Within LDA, Hf5TaN6 (Amm2, no. 38) is found to have a density of states within about 0.4 eV of the Fermi level of 0.281 states/eV per atom.
A 2D sheet of W2MoS3Se3 (uniaxial strain of +3.6% in the sheet plane, transverse to the shortest primitive vector) was studied in BLYP (remark: doubtful), where its electron affinity equals 3.8 eV.
Pb2ZrVS6 (P-3m1, no. 164) was studied in SevenNet-l3i5 (machine-learned potential), where its energy of formation equals -0.8 eV/atom.
LaTiGa4 (P6/mmm, no. 191) was studied in PET-OMat-S (machine-learned potential), where its lowest optical phonon at the zone centre (negative if imaginary) equals 21.55 cm⁻¹.
Within PET-MAD-S 1.6 (machine-learned potential), CuPt-ordered In2AsSb (R3m) is found to have a volume of 32 Å³/atom.
Within SevenNet-0 (machine-learned potential), WMoC2 (Pmm2, no. 25) (+0.8% strain applied along the [010] axis) is found to have a volume of 11 Å³/atom.
YSeH (P-6m2, no. 187) was studied in PET-OMAD-S+D3(BJ) (machine-learned potential), where its lowest optical phonon at the zone centre (negative if imaginary) equals 207.7 cm⁻¹.
Al3As2Sb (C222_1, no. 20) was studied in GGA-PBE, where its mean electron mass equals 0.11 m_e.